{"formula": "2×1-reconstructed Si0.5Ge0.5(100) surface, one H on each dimer atom, after it has adsorbed 4.9 HF per nm²", "case": "surface unit cell of 1.23 nm²", "xc": "r2SCAN+rVV10", "remark": "a rebuilt layer, which a real surface needn't reach; from a provisional projection; one random arrangement of the alloy", "mean ICOHP of the intact back bonds to Ge, Si before the modification (surface Ge bonded to 1 H of the added atoms) [eV]": -5.23, "mean ICOHP of the intact back bonds to Ge, Si after the modification (surface Ge bonded to 1 H of the added atoms) [eV]": -5.43}